Simulation summary

We ran r2SCAN on rhombohedral YOF (R-3m) and found that its position of the hole polaron level relative to the valence band edge is 2.63 eV and its self-trapped hole (STH) binding energy is 0.965 eV.

We ran r2SCAN on the WMnB$_{2}$ (001) surface (Amm2) and found that its specific surface energy is 3.20 J m-2.

When the (100) surface of In7GaSe20 (Cm) is calculated with r2SCAN+rVV10, the specific surface energy is 0.20 J m-2.

When the (10-10) surface of Ba4H6O (P63mc) is calculated with r2SCAN, the specific surface energy is 0.32 J m-2.

When Ag$_{16}$BeAl$_{8}$B$_{7}$S$_{31}$F (P1) (non-spin-polarized) is calculated with B3LYP, the average volume per atom is 19.6 Å³/atom.

We ran HSE06 on Mg$_{2}$CdTeO$_{6}$ (R3) and found that its calculated E$_{g}$ is 3.79 eV.

When AgRhS$_{2}$ (P2$_{1}$/m) is calculated with r2SCAN, the heat of formation is -0.47 eV per atom.

When Nb$_{6}$RuZn (Pm-3) is calculated with r2SCAN, the H adsorption energy (r2SCAN) is -0.867 eV.